r2SCAN run on YbGa2 [P6/mmm] finished: states at the Fermi level = 0.67 per eV per atom
r2SCAN run on La2ScSnC [P4/mmm] finished: states at the Fermi level = 0.64 per eV per atom
r2SCAN run on Sr3PdAg [P21/c] finished: states at the Fermi level = 0.57 per eV per atom
r2SCAN run on ScTi2InC [P4/mmm, tetragonal] finished: states at the Fermi level = 0.49 per eV per atom